DFT results

Cl2 adsorbed on Si(110), with one H on each top Si atom, coverage 0.80 per nm², intact by HSE06-D3//r2SCAN+rVV10 (remark: not checked against measurements; at best metastable, as a reacted form is lower in r2SCAN+rVV10) -> adsorption energy, defined as E(adsorbate/surface) − E(surface) − E(free adsorbate) -0.22 eV
tetragonal Hf₀.₇₅Zr₀.₂₅O₂ (P42/nmc) whose O sites are 3.12% vacant, uncompensated, no applied stress, one SQS realization with cell contents Hf₂₄Zr₈O₆₂ by r2SCAN+rVV10 (remark: not checked against measurements) -> K_VRH 202 GPa, isotropic aggregate shear modulus, (GV + GR)/2 69 GPa
Ta(NMe2)5 adsorbed on bare AlN(10-10), molecular adsorption, coverage 0.59 nm⁻² by r2SCAN+rVV10 (remark: partly dissociated, with a bond stretched by over 18%; at best metastable, as a reacted form is lower in r2SCAN+rVV10) -> net Bader charge of the adsorbate -0.44 e, vacuum level shift upon adsorption -0.96 eV
a shorted capacitor of tetragonal (P4mm) KNbO3 (001) between Ir-ended IrAl(001) electrodes, 17 cation planes thick, ending in NbO2, CsCl-type IrAl strained to fit the film, abrupt single-domain model, at the interface that the polarization points away from by r2SCAN+rVV10 (remark: not checked against measurements; the electrode is strained by up to 6.1%) -> area-normalised count of contacts from film oxygen to electrode iridium 12.7 per nm², min. contact length (film O to electrode Ir) 2.11 Å, mean interfacial bond length between film O and electrode Ir 2.11 Å, area-normalised count of contacts from film niobium to electrode iridium 25.4 per nm², min. contact length (film Nb to electrode Ir) 2.90 Å, mean interfacial bond length between film Nb and electrode Ir 2.90 Å
amorphous InGaZnO4 of low density (5.53 g/cm³), O atom (neighbours In at 2.04 Å (which has 4 O), In at 2.13 Å (5 O), In at 2.16 Å (6 O)), defect-free, quenched sample 7 by r2SCAN ΔSCF (remark: not checked against measurements; a learned potential made the glass) -> O 1s core-level binding energy shift relative to the O average in the defect-free film -0.32 eV
reaction vtms* → Si(CH3)3* + CH2CH* on Cu(111), vtms: vinyltrimethylsilane, SiC5H12 by r2SCAN+rVV10//rev-vdW-DF2 (remark: the same calculation in rev-vdW-DF2 missed its lab check) -> ETS − EIS, with the adsorbed reactant as initial state 0.80 eV, transition-state energy referenced to the vapor-phase reactant -0.11 eV
h-BN-like AlN with 25% Gd substitution on the cation sublattice, layers constrained to be planar, no applied stress, one SQS realization with cell contents Al₃₆Gd₁₂N₄₈ by DFT (r2SCAN) (remark: not checked against measurements) -> relative energy with respect to the wurtzite phase 281.0 meV per formula unit
bare alpha-Al₂O₃ (0001), Cl atom (bonded to Al of the surface) of reacted SnCl4 (split into Cl3Sn (on Al and O) and Cl (on Al)), surface concentration Γ = 0.73 nm⁻² by r2SCAN ΔSCF on r2SCAN+rVV10 geometries (remark: not checked against measurements; other products may be lower) -> Cl 2p3/2 core-level shift (CLS) from the line of Cl bound to Sn in gas-phase SnCl₄ -3.29 eV, ΔBE_initial(Cl 2p3/2) vs. Cl bonded to Sn in SnCl₄(g) -2.97 eV, core-hole screening part of the Cl 2p3/2 CLS relative to Cl bonded to Sn in an isolated SnCl₄ molecule -0.32 eV